DFT results

As measured, TiS2 (CdI2 type, P-3m1) has a band gap of 0.3 eV (single crystal).
Task: estimate the rev-vdW-DF2 result for titanium disulfide (TiS₂) (P6₃/mmc).
Answer: calculated band gap 0.00 eV